We ran MACE-MPA-0 (machine-learned potential) on Ag3CaB [P-6m2] and found that its C44 is 8.85 GPa, its Voigt-Reuss-Hill Poisson ratio ν_VRH is 0.368, its vL (polycrystal) is 3.573 km s⁻¹, its S-wave velocity of the polycrystalline material is 1.634 km s⁻¹ and its Debye temperature from elastic constants is 206.3 K. We ran PET-OMat-S (machine-learned potential) on AuGaSe2 [P42/m] and found that its C44 is 2.52 GPa, its Voigt-Reuss-Hill Poisson ratio ν_VRH is 0.256, its vL (polycrystal) is 1.513 km s⁻¹, its S-wave velocity of the polycrystalline material is 0.867 km s⁻¹ and its Debye temperature from elastic constants is 87.95 K. When Hf2Rh [P-3m1] is calculated with SevenNet-l3i5 (machine-learned potential), the C44 is 17.04 GPa, the Voigt-Reuss-Hill Poisson ratio ν_VRH is 0.444, the vL (polycrystal) is 3.017 km s⁻¹, the S-wave velocity of the polycrystalline material is 0.962 km s⁻¹ and the Debye temperature from elastic constants is 122.2 K. In experiments on Hf2Rh (Ti2Ni type, Fd-3m), the Debye temperature is 178 K (calorimetric, annealed 2 h at 1300 °C, low-temperature specific heat). We ran PET-MAD-S 1.6 (machine-learned potential) on PbBaTe2 [R3m] and found that its C44 is 24.08 GPa, its Voigt-Reuss-Hill Poisson ratio ν_VRH is 0.273, its vL (polycrystal) is 3.001 km s⁻¹, its S-wave velocity of the polycrystalline material is 1.677 km s⁻¹ and its Debye temperature from elastic constants is 163.8 K. We ran MACE-MPA-0 (machine-learned potential) on Zn2SrP2 [I4/mmm] and found that its C44 is 1.05 GPa and its Voigt-Reuss-Hill Poisson ratio ν_VRH is 0.400. We ran MACE-MPA-0 (machine-learned potential) on SnAg2CdTe4 [I-42m] and found that its C44 is 14.76 GPa, its Voigt-Reuss-Hill Poisson ratio ν_VRH is 0.360, its vL (polycrystal) is 2.882 km s⁻¹, its S-wave velocity of the polycrystalline material is 1.348 km s⁻¹ and its Debye temperature from elastic constants is 138.1 K. When CdAlSbSe [R3m] is calculated with MACE-MPA-0+D3(BJ) (machine-learned potential), the C44 is 14.31 GPa, the Voigt-Reuss-Hill Poisson ratio ν_VRH is 0.348, the vL (polycrystal) is 3.818 km s⁻¹, the S-wave velocity of the polycrystalline material is 1.844 km s⁻¹ and the Debye temperature from elastic constants is 202.0 K. When RbBrF2 [R-3m] is calculated with HSE06, the C44 is -0.13 GPa. When Cu2SrO2 [I4_1/amd] is calculated with PBEsol, the C44 is 24.12 GPa, the highest Γ-point phonon frequency of the simulation cell is 611.8 cm⁻¹, the Voigt-Reuss-Hill Poisson ratio ν_VRH is 0.345, the vL (polycrystal) is 4.625 km s⁻¹, the S-wave velocity of the polycrystalline material is 2.251 km s⁻¹ and the Debye temperature from elastic constants is 309.7 K. We ran PBEsol on dreyerite (bismuth orthovanadate) and found that its C44 is 35.32 GPa, its Voigt-Reuss-Hill Poisson ratio ν_VRH is 0.362, its vL (polycrystal) is 5.224 km s⁻¹, its S-wave velocity of the polycrystalline material is 2.429 km s⁻¹ and its Debye temperature from elastic constants is 335.9 K. When Cu8SF6 [R-3] is calculated with PET-MAD-S 1.6 (machine-learned potential), the C44 is 32.20 GPa, the Voigt-Reuss-Hill Poisson ratio ν_VRH is 0.375, the vL (polycrystal) is 3.967 km s⁻¹, the S-wave velocity of the polycrystalline material is 1.772 km s⁻¹ and the Debye temperature from elastic constants is 254.1 K. We ran SevenNet-l3i5 (machine-learned potential) on PbSr4O5 [I4] and found that its C44 is 40.90 GPa, its Voigt-Reuss-Hill Poisson ratio ν_VRH is 0.254, its vL (polycrystal) is 4.785 km s⁻¹, its S-wave velocity of the polycrystalline material is 2.748 km s⁻¹ and its Debye temperature from elastic constants is 347.2 K. We ran HSE06+D3(BJ) on PtSnTiSe6 [P3m1] and found that its C44 is 20.03 GPa and its Voigt-Reuss-Hill Poisson ratio ν_VRH is 0.242. We ran PET-MAD-S 1.6 (machine-learned potential) on Ti2W3Ta2 [R-3m] and found that its C44 is 32.55 GPa, its Voigt-Reuss-Hill Poisson ratio ν_VRH is 0.388, its vL (polycrystal) is 4.004 km s⁻¹, its S-wave velocity of the polycrystalline material is 1.711 km s⁻¹ and its Debye temperature from elastic constants is 225.7 K. We ran vdW-DF-cx on PbTiF6 [Fm-3m] and found that its C44 is 0.38 GPa and its Voigt-Reuss-Hill Poisson ratio ν_VRH is 0.387. When AlInCuLiS4 [I-4] is calculated with PET-OMAD-S+D3(BJ) (machine-learned potential), the C44 is 28.55 GPa, the highest Γ-point phonon frequency of the simulation cell is 461.2 cm⁻¹, the Voigt-Reuss-Hill Poisson ratio ν_VRH is 0.344, the vL (polycrystal) is 5.093 km s⁻¹, the S-wave velocity of the polycrystalline material is 2.483 km s⁻¹ and the Debye temperature from elastic constants is 309.7 K. When Be2Hg2CdTe5 [R3m] is calculated with PET-OMAD-S (machine-learned potential), the C44 is 14.50 GPa, the Voigt-Reuss-Hill Poisson ratio ν_VRH is 0.337, the vL (polycrystal) is 3.183 km s⁻¹, the S-wave velocity of the polycrystalline material is 1.577 km s⁻¹ and the Debye temperature from elastic constants is 170.9 K. When Pb2CsF5 [I4/mmm] is calculated with WC, the C44 is -32.21 GPa. When MoCaSe4 [I4_1/a] is calculated with PBEsol, the C44 is 5.24 GPa, the Voigt-Reuss-Hill Poisson ratio ν_VRH is 0.402, the vL (polycrystal) is 3.194 km s⁻¹, the S-wave velocity of the polycrystalline material is 1.295 km s⁻¹ and the Debye temperature from elastic constants is 146.3 K. When Al2Ga2Sb3As [P3m1] is calculated with SevenNet-0 (machine-learned potential), the C44 is 17.04 GPa, the Voigt-Reuss-Hill Poisson ratio ν_VRH is 0.326, the Vickers hardness predicted by an empirical model is 2.835 GPa, the vL (polycrystal) is 3.961 km s⁻¹, the S-wave velocity of the polycrystalline material is 2.012 km s⁻¹ and the Debye temperature from elastic constants is 220.2 K. We ran PET-OMAD-S (machine-learned potential) on SnSi5 [P3m1] and found that its C44 is 32.31 GPa, its Voigt-Reuss-Hill Poisson ratio ν_VRH is 0.285, its Vickers hardness predicted by an empirical model is 5.735 GPa, its vL (polycrystal) is 6.242 km s⁻¹, its S-wave velocity of the polycrystalline material is 3.424 km s⁻¹ and its Debye temperature from elastic constants is 404.8 K. When Zn2Ru4HfGe [P4/mmm] is calculated with PET-OMat-S (machine-learned potential), the C44 is 99.80 GPa, the Voigt-Reuss-Hill Poisson ratio ν_VRH is 0.306, the vL (polycrystal) is 5.227 km s⁻¹, the S-wave velocity of the polycrystalline material is 2.762 km s⁻¹ and the Debye temperature from elastic constants is 376.3 K. When NaLaHfSnO6 [R3] is calculated with r2SCAN, the C44 is 33.98 GPa, the highest Γ-point phonon frequency of the simulation cell is 792.5 cm⁻¹, the Voigt-Reuss-Hill Poisson ratio ν_VRH is 0.346, the vL (polycrystal) is 5.735 km s⁻¹, the S-wave velocity of the polycrystalline material is 2.781 km s⁻¹ and the Debye temperature from elastic constants is 395.2 K. We ran PET-MAD-S 1.6 (machine-learned potential) on AgIn2GaF6 [P-3m1] and found that its C44 is 1.57 GPa and its Voigt-Reuss-Hill Poisson ratio ν_VRH is 0.229. When Mo2TaN3 [R32] is calculated with PET-OMat-S (machine-learned potential), the C44 is 160.4 GPa, the Voigt-Reuss-Hill Poisson ratio ν_VRH is 0.287, the vL (polycrystal) is 7.392 km s⁻¹, the S-wave velocity of the polycrystalline material is 4.041 km s⁻¹ and the Debye temperature from elastic constants is 614.2 K. We ran PBEsol on Zn2AgZr [F-43m] and found that its C44 is 49.13 GPa, its directionally averaged bare plasma frequency is 5.040 eV, its orientationally averaged ρλ figure of merit is 12.83 10⁻¹⁶ Ω m², its Voigt-Reuss-Hill Poisson ratio ν_VRH is 0.386, its vL (polycrystal) is 4.360 km s⁻¹ and its S-wave velocity of the polycrystalline material is 1.877 km s⁻¹. We ran PET-OMat-S (machine-learned potential) on MgCd2Zn3O6 [R3] and found that its C44 is 29.25 GPa, its Voigt-Reuss-Hill Poisson ratio ν_VRH is 0.362, its vL (polycrystal) is 5.263 km s⁻¹, its S-wave velocity of the polycrystalline material is 2.451 km s⁻¹ and its Debye temperature from elastic constants is 342.5 K. We ran PET-MAD-S 1.6 (machine-learned potential) on ordered In0.25Ga0.75Sb [P-4m2] and found that its C44 is 33.86 GPa, its Voigt-Reuss-Hill Poisson ratio ν_VRH is 0.263, its Vickers hardness predicted by an empirical model is 3.927 GPa, its vL (polycrystal) is 3.820 km s⁻¹, its S-wave velocity of the polycrystalline material is 2.167 km s⁻¹ and its Debye temperature from elastic constants is 229.8 K. We ran MACE-MPA-0 (machine-learned potential) on Ga3CuSr [I4mm] and found that its C44 is 36.86 GPa, its Voigt-Reuss-Hill Poisson ratio ν_VRH is 0.252, its vL (polycrystal) is 3.933 km s⁻¹, its S-wave velocity of the polycrystalline material is 2.265 km s⁻¹ and its Debye temperature from elastic constants is 274.1 K. When ThK2Sb2 [P-3m1] is calculated with PET-OMat-S (machine-learned potential), the C44 is 13.37 GPa, the Voigt-Reuss-Hill Poisson ratio ν_VRH is 0.225, the vL (polycrystal) is 2.605 km s⁻¹, the S-wave velocity of the polycrystalline material is 1.553 km s⁻¹ and the Debye temperature from elastic constants is 151.0 K. When BaCu2GaGe [I-4m2] is calculated with PET-MAD-S 1.6 (machine-learned potential), the C44 is 39.05 GPa, the Voigt-Reuss-Hill Poisson ratio ν_VRH is 0.267, the vL (polycrystal) is 3.568 km s⁻¹, the S-wave velocity of the polycrystalline material is 2.013 km s⁻¹ and the Debye temperature from elastic constants is 243.3 K. When Co2ScYMg [I-4m2] is calculated with SevenNet-0 (machine-learned potential), the C44 is 19.61 GPa, the Voigt-Reuss-Hill Poisson ratio ν_VRH is 0.378, the vL (polycrystal) is 5.075 km s⁻¹, the S-wave velocity of the polycrystalline material is 2.248 km s⁻¹ and the Debye temperature from elastic constants is 284.6 K.